Simulation summary

crystal	space group	functional	result
Hf2Zr2Co2In5	P2/m	r2SCAN meta-GGA	mean atoms-in-molecules (AIM) basin volume for Hf 15.6 Å^3; mean atoms-in-molecules (AIM) basin volume for Zr 16.0 Å^3; mean atoms-in-molecules (AIM) basin volume for Co 16.9 Å^3; mean atoms-in-molecules (AIM) basin volume for In 24.8 Å^3
C8H9BrN2O	P21	r2SCAN+rVV10	mean atoms-in-molecules (AIM) basin volume for C 9.9 Å^3; mean atoms-in-molecules (AIM) basin volume for H 5.2 Å^3; mean atoms-in-molecules (AIM) basin volume for O 16.6 Å^3; mean atoms-in-molecules (AIM) basin volume for N 14.3 Å^3; mean atoms-in-molecules (AIM) basin volume for Br 33.3 Å^3
LuOF	P21/c	r2SCAN meta-GGA	mean atoms-in-molecules (AIM) basin volume for Lu 11.8 Å^3; mean atoms-in-molecules (AIM) basin volume for O 13.8 Å^3; mean atoms-in-molecules (AIM) basin volume for F 14.2 Å^3
NH4LuCl4	C2/c	r2SCAN+rVV10	mean atoms-in-molecules (AIM) basin volume for N 15.0 Å^3; mean atoms-in-molecules (AIM) basin volume for H 3.0 Å^3; mean atoms-in-molecules (AIM) basin volume for Lu 13.5 Å^3; mean atoms-in-molecules (AIM) basin volume for Cl 32.4 Å^3
Ag2InAsSe4	P1	r2SCAN+rVV10	mean atoms-in-molecules (AIM) basin volume for Ag 20.0 Å^3; mean atoms-in-molecules (AIM) basin volume for In 17.9 Å^3; mean atoms-in-molecules (AIM) basin volume for As 19.2 Å^3; mean atoms-in-molecules (AIM) basin volume for Se 26.2 Å^3
Li3BaCrN3	R-3	r2SCAN meta-GGA	mean atoms-in-molecules (AIM) basin volume for Li 3.2 Å^3; mean atoms-in-molecules (AIM) basin volume for Ba 23.1 Å^3; mean atoms-in-molecules (AIM) basin volume for Cr 11.4 Å^3; mean atoms-in-molecules (AIM) basin volume for N 18.5 Å^3
CoInTaSe3	P21/m	r2SCAN meta-GGA	mean atoms-in-molecules (AIM) basin volume for Co 12.4 Å^3; mean atoms-in-molecules (AIM) basin volume for In 28.4 Å^3; mean atoms-in-molecules (AIM) basin volume for Ta 13.6 Å^3; mean atoms-in-molecules (AIM) basin volume for Se 27.2 Å^3
SrRh	P63/mmc	r2SCAN meta-GGA	mean atoms-in-molecules (AIM) basin volume for Sr 21.4 Å^3; mean atoms-in-molecules (AIM) basin volume for Rh 33.3 Å^3